Computed values

(2×1) Si(100) with Cl on every dimer atom, one each, etch step (*Ge)(*Si)(*SiCl)SiCl + HCl(g) → (*Ge)(*Si)SiCl2 + *SiHCl (HCl breaking the Si-Si dimer bond; Ge in place of one of the site's Si neighbours), surface unit cell of 1.18 nm² by transition-state theory on ωB97M-V//r2SCAN+rVV10 (remark: r2SCAN+rVV10 missed its lab check on barriers; a lower path may exist) => log10 r (r in s⁻¹ per free site) from the gas phase at 1 Torr, 25 °C -26.6, log10 r (r in s⁻¹ per free site) from the gas phase at 1 Torr, 250 °C -14.1, log10 r (r in s⁻¹ per free site) from the gas phase at 1 Torr, 600 °C -7.3, lg(k/s⁻¹) at 25 °C, reactant already adsorbed -20.4